r2SCAN+rVV10 gives Ba2La4As3O2 [I4/mmm] a shortest La–O distance of 2.47 Å, a shortest Ba–O distance of 2.64 Å and a shortest La–As distance of 3.12 Å.